complexation equilibrium [Co(H₂O)₆]²⁺ + C₇H₅N₂⁻ ⇌ [Co(C₇H₆N₂)(OH)(H₂O)₃]⁺ + 2 H₂O in water, ligand, in any protonation state: benzimidazole / LC-ωPBE-D3(BJ)/SMD//B3LYP-D4 with no outer waters (remark: the same calculation in ωB97M-V/SMD missed its lab check; the method's mean absolute error on like measurements is 10.4 log units) / lg K for complex formation at 25 °C 13.1